Crystal, System, Theory, Remark, Result
(101)-oriented alpha-cristobalite SiO2 with 4.9 Q3 Si-OH surface sites per nm², "band of the rock of CH3 bonded to O (6 modes per cell) at the reacting site after the step O-H* + Si(nPr)(OMe)3 → O-Si(OMe)3* + C3H8, in-plane cell area of 1.6 nm²", r2SCAN+rVV10, such values missed their lab check in r2SCAN+rVV10; the product may have lower forms, position of the band's lowest-lying mode in the harmonic approximation 1173 cm-1; upper end of the band's harmonic frequency range 1214 cm-1; ω_harm for an E-field along the surface normal 1192 cm-1; harmonic frequency ω as probed by a surface-parallel IR field 1205 cm-1
Si(110) surface with all other sites capped by H, "band of the bend of SiH bonded to three Si (4 modes per cell) beside the reacting site before the step SiH2Cl2(g) → SiH2Cl* + Cl* (at two bonded surface atoms (bare Si and bare Si)), in-plane cell area of 1.3 nm²", r2SCAN+rVV10, -, position of the band's lowest-lying mode in the harmonic approximation 605 cm-1; upper end of the band's harmonic frequency range 642 cm-1